DFT results

Q: What does r2SCAN+rVV10 give for tetrakis(dimethylamido)zirconium adsorbed on a full inhibitor layer of (dimethylamino)trimethylsilane (bound by SiMe3(NMe2) + H* → SiC3H9* + C2H7N; 3.0 per nm²), less one molecule per cell, on hydroxylated monoclinic ZrO2(-111), with 4.5 bridging OH per nm² (1.33 nm² cell) (remark: not checked against measurements; includes a rearrangement of the surface)?
A: The ΔE_ads for the molecularly adsorbed state (negative = stable) is -1.22 eV.

Task: estimate the ωB97M-V//ωB97X-D3(BJ) result for the gas-phase dissociative ionization e⁻ + HfF4(thf) → HfF4⁺ + THF + 2 e⁻ (thf: tetrahydrofuran) (remark: not checked against measurements).
Answer: reaction threshold energy from thermochemistry at 0 K 15.10 eV

Task: estimate the PBE0-D3(BJ)//ωB97X-D3(BJ) result for the gas-phase ion-pair formation e⁻ + SiH2(CF3) → SiH(CF3)⁺ + H⁻ + e⁻ (remark: not checked against measurements).
Answer: reaction threshold energy from thermochemistry at 0 K 11.68 eV

Q: What does LAK on r2SCAN geometries give for a Zn atom (bonded to 4 O; 3.33 Å from the defect) at an O vacancy (charge 0; the missing O was bonded to 1 In and 3 Zn; nearest metals Zn at 1.7 Å, Zn at 1.8 Å, Zn at 2.1 Å, In at 2.2 Å and Zn at 2.9 Å) in amorphous ternary oxide containing indium and zinc in a mole ratio of 1 to 5 (remark: such values missed their lab check; a learned potential made the glass; it may ionize in a larger cell)?
A: The ⁶⁷Zn C_Q is 30.5 MHz.